r²SCAN+rVV10 predicts that the band of the bend of SiH bonded to Ge and two Si (2 modes per cell) at the reacting site before the step SiH4(g) → SiH3* + H* (at two bonded surface atoms (bare Ge and bare Ge)) on otherwise H-covered Si(110) (1.3 nm² cell) has a harmonic wavenumber of the band's lowest mode of 609 cm-1 and a harmonic wavenumber of the band's highest mode of 639 cm-1.